DFT results

BiSb3O6 (Pnma) by DFT (r2SCAN) → bulk modulus 20 GPa